Calculated properties

With r²SCAN+rVV10, we obtain for a Si atom (in C3H9Si; bonded to 3 C, and to 3 Co of the surface) of reacted SiHMe3 (split into C3H9Si (on Co) and H (on Co)) on bare Co(0001) (coverage 1.19 per nm²) (remark: other products may be lower) a distance from Si to its nearest bonded C neighbour of 1.89 angstrom, a length of the longest silicon–carbon bond of 1.90 angstrom, a smallest r(Si–Co) to a substrate atom of 2.51 angstrom, a longest adsorbate–surface Si–Co bond of 2.73 angstrom and a vertical position with respect to the top non-H surface atom prior to adsorption of 2.3 angstrom.